1. Na5(CN2)2(N3) [I4/mmm]: DD-r2SCANH DD-r2SCANH minimum direct gap minus fundamental gap 0.00 eV
2. pyrite-type RuS2 [Pa-3]: DD-r2SCANH with spin-orbit coupling DD-r2SCANH minimum direct gap minus fundamental gap 0.30 eV
3. MoK3O3F3 [R3, #146]: DD-r2SCANH with spin-orbit coupling DD-r2SCANH minimum direct gap minus fundamental gap 0.00 eV
4. ordered Ga0.5Al0.5N [Pmn2_1, #31]: DD-r2SCANH with spin-orbit coupling DD-r2SCANH minimum direct gap minus fundamental gap 0.06 eV
5. KNO2 [Cm, #8]: DD-r2SCANH DD-r2SCANH minimum direct gap minus fundamental gap 0.03 eV
6. La2LiSbO6 [C2/m, #12]: DD-r2SCANH with spin-orbit coupling DD-r2SCANH minimum direct gap minus fundamental gap 0.33 eV
7. PtGa2Se4 [I4/m]: DD-r2SCANH with spin-orbit coupling DD-r2SCANH minimum direct gap minus fundamental gap 0.15 eV
8. BaGeTeO6 [P312]: DD-r2SCANH with spin-orbit coupling DD-r2SCANH minimum direct gap minus fundamental gap 0.15 eV
9. Rb2Cd2TeO6 [C2/m]: DD-r2SCANH with spin-orbit coupling DD-r2SCANH minimum direct gap minus fundamental gap 0.04 eV
10. RbK3S3Cl2 [Pmn21]: DD-r2SCANH with spin-orbit coupling DD-r2SCANH minimum direct gap minus fundamental gap 0.08 eV
11. CsAgO [Cmcm]: DD-r2SCANH with spin-orbit coupling DD-r2SCANH minimum direct gap minus fundamental gap 0.09 eV
12. ZnLiNaSe2 [I-4m2, #119]: DD-r2SCANH with spin-orbit coupling DD-r2SCANH minimum direct gap minus fundamental gap 0.08 eV